First-principles data

Rh3PtAl4 [Pmmm] by DFT-r2SCAN => density of electronic states g(E) within roughly 0.2 eV on either side of the Fermi level 0.259 states/eV per atom
RbYRuH6 [No. 216] by DFT-PBEsol (remark: without LO-TO splitting) => highest optical phonon frequency at Γ 1768 1/cm
K2LaAgI6 [No. 164] by DFT-r2SCAN => effective mass of electrons 1.53 m0
magnesium boron nitride [No. 194], biaxial ε∥ = +0.8%, (10-10) plane by mBJ => computed min. direct gap 2.528 eV